DFT results

With ωB97M-V//ωB97X-D3(BJ), we obtain for the gas-phase ion-pair formation e⁻ + NbI3 → NbI2⁺ + I⁻ + e⁻ (remark: not checked against measurements) a 0 K thermochemical threshold energy of 7.64 eV.

With ωB97M-V//ωB97X-D3(BJ), we obtain for the gas-phase dissociative electron attachment e⁻ + IrCp(py) → IrCp⁻ + pyridine (py: pyridine) (remark: not checked against measurements) a 0 K thermochemical threshold energy of 2.45 eV.

With PBE0-D3(BJ)//ωB97X-D3(BJ), we obtain for the gas-phase dissociative electron attachment e⁻ + Hf(OMe)4 → Hf(OMe)3⁻ + OCH3 (remark: not checked against measurements) a 0 K thermochemical threshold energy of 4.59 eV.

Calculations on the gas-phase dissociative ionization e⁻ + n-Si4H10 → SiH3SiH2SiH2SiH2 + H⁺ + 2 e⁻ (parent molecule: tetrasilane) with ωB97M-V//ωB97X-D3(BJ) (remark: not checked against measurements) yield a 0 K thermochemical threshold energy of 17.22 eV.

With ωB97M-V//ωB97X-D3(BJ), we obtain for the gas-phase dissociative electron attachment e⁻ + CH2CHO → HCO + CH2⁻ (parent molecule: vinoxy radical) (remark: not checked against measurements) a 0 K thermochemical threshold energy of 3.63 eV.

Calculations on the gas-phase dissociative electron attachment e⁻ + AlHF → AlH + F⁻ with CCSD(T)//ωB97X-D3(BJ) (remark: not checked against measurements) yield a 0 K thermochemical threshold energy of 1.93 eV.

Calculations on the gas-phase dissociative ionization e⁻ + SiHMeCl2 → SiMeCl2⁺ + H + 2 e⁻ with CCSD(T)//ωB97X-D3(BJ) (remark: not checked against measurements) yield a 0 K thermochemical threshold energy of 11.21 eV.

With PBE0-D3(BJ)//ωB97X-D3(BJ), we obtain for the gas-phase ion-pair formation e⁻ + WF5(NEt2) → WF4(NEt2)⁺ + F⁻ + e⁻ (remark: not checked against measurements) a 0 K thermochemical threshold energy of 8.67 eV.

Calculations on the gas-phase dissociative ionization e⁻ + Hnacnac → CH3NC(CH3)CHC(CH3)NH + CH3⁺ + 2 e⁻ (parent molecule: N,N'-dimethyl-2,4-pentanediimine (enamine)) with PBE0-D3(BJ)//ωB97X-D3(BJ) yield a 0 K thermochemical threshold energy of 13.12 eV.

Calculations on dissociative ionization of gaseous SbOCl into SbO + Cl⁺ + 2 e⁻ by electron impact with CCSD(T)//ωB97X-D3(BJ) (remark: not checked against measurements) yield a 0 K thermochemical threshold energy of 16.28 eV.

With ωB97M-V//ωB97X-D3(BJ), we obtain for O⁻ formation from gaseous TaOI by electron-induced ion-pair dissociation, leaving TaI⁺ (remark: not checked against measurements; a ground state's spin is unsure) a 0 K thermochemical threshold energy of 13.72 eV.

With ωB97M-V//ωB97X-D3(BJ), we obtain for dissociative electron attachment to gas-phase ClCO yielding O⁻ and CCl (remark: not checked against measurements) a 0 K thermochemical threshold energy of 5.77 eV.